DFT results

vdW-DF-cx gives A15 Zr3Au [Pm-3n] a formation energy of -0.39 eV/atom. GGA-PBE gives TlBiS2 [R-3m] a formation energy of -0.42 eV/atom. SCAN gives SnCdTl2Se4 [I-42m] a formation energy of -0.50 eV/atom. rev-vdW-DF2 predicts that eulytite (Bi4Si3O12) has a bulk modulus of 66 GPa.